Simulation summary

pristine Cu(110), surface Cu atom (bonded to 7 Cu, and to C of the adsorbate; 0.1 Å above the adsorbate-free surface's top heavy atom; one of 2 alike) beside the adsorbed product of the step ZnEt2 → ZnEt* + Et*, coverage 0.93 × 10¹⁴ cm⁻² | r2SCAN on r2SCAN+rVV10 geometries (remark: the product may have lower forms) | Bader effective charge of copper in the ground state 0.17 e | final-state Bader charge of Cu, including the core-hole charge 0.65 e | full span of initial-state Cu 2p3/2 XPS shifts within the set of like atoms (highest − lowest) 0.09 eV